[r2SCAN with HSE06 band edges] CuBeGaSe3 (Cm), Ga vacancy (remark: further charges may be stable): unpaired electron count at charge -2 = 1, unpaired electron count at charge -3 = 0.00
[r2SCAN+rVV10 with HSE06 band edges] AgP15 (P-1), Se substitutional on P, atomic position 2i: 0.37, 0.55, 0.63: unpaired electron count at charge +1 = 0.00, unpaired electron count at charge 0 = 1, unpaired electron count at charge -1 = 0.00
[r2SCAN with HSE06 band edges] PbTi3O7 (P21/m), N on O's site, site 2e at 0.36 0.25 0.48: unpaired electron count at charge +2 = 1, unpaired electron count at charge +1 = 0.00, unpaired electron count at charge 0 = 1, unpaired electron count at charge -1 = 0.00
[r2SCAN with HSE06 band edges] chernovite-(Y) (YAsO4), As vacancy (remark: further charges may be stable): unpaired electron count at charge -4 = 1, unpaired electron count at charge -5 = 0.00
[r2SCAN+rVV10 with HSE06 band edges] Sn2O3 (R-3), N substitutional on O: unpaired electron count at charge +1 = 0.00, unpaired electron count at charge 0 = 1, unpaired electron count at charge -1 = 0.00
[r2SCAN+rVV10 with HSE06 band edges] orthorhombic antiperovskite Sr3SiO, B substitutional on Si: unpaired electron count at charge +1 = 2, unpaired electron count at charge 0 = 1, unpaired electron count at charge -1 = 0.00
[r2SCAN with HSE06 band edges] Sr3SbBO3 (P63/mmc), N substitutional on O (remark: further charges may be stable): unpaired electron count at charge 0 = 1, unpaired electron count at charge -1 = 0.00
[r2SCAN with HSE06 band edges] TeO2 (Fdd2), Cl substitutional on O: unpaired electron count at charge +1 = 0.00, unpaired electron count at charge 0 = 1, unpaired electron count at charge -1 = 0.00